{"formula": "Nb2MnSi2 (100) surface", "sg": "P4/mbm", "case": "12.6-Å-thick slab", "xc": "r²SCAN", "remark": "not the ground state", "density of states within about 0.2 eV of the Fermi level [states/eV per atom]": 0.532, "spin polarisation near the Fermi level [%]": 11.76, "largest spin moment on one atom [μB]": 3.875}